formula, system, functional, remark, "log10 of the net rate per site in s⁻¹ at 150 °C, ignoring competing reactions", "log10 of the net rate per site in s⁻¹ at 250 °C, ignoring competing reactions", "log10 of the net rate per site in s⁻¹ at 350 °C, ignoring competing reactions"
amorphous SiO2 with 4.1 OH/nm², "reaction O-[C3H9Si]* + HfCp(OMe)3 → O-Hf(C5H5)(OMe)2* + [C3H9Si]OMe (HfCp(OMe)3 = (cyclopentadienyl)trimethoxohafnium) at a full inhibitor layer of (dimethylamino)trimethylsilane (bound by SiMe3(NMe2) + H* → SiC3H9* + C2H7N; 2.8 per nm²), less one molecule per cell,, lateral cell area 1.45 nm², under 10 Pa of gas", transition-state theory on ωB97M-V//r²SCAN+rVV10, not checked against measurements; an unconfirmed saddle; one patch of a glass that a learned potential made; the separated products may be too high; the slab has a lower form; with estimated vibrations, -14.5, -12.7, -11.5